formula	space group	case	method	S (n-type, 10²⁰ cm⁻³, 600 K, constant τ) [μV K⁻¹]	thermopower at 600 K for hole doping of 10²⁰ cm⁻³ within the constant scattering time approximation [μV K⁻¹]
platinum uranium oxide (PtUO4)	C2/m	temperature: 600, doping: 20	a constant relaxation time in r²SCAN with spin-orbit coupling	-434	350
cesium lead antimonide (CsPbSb)	Imm2	temperature: 600, doping: 20	a constant relaxation time in r²SCAN with spin-orbit coupling	-322	253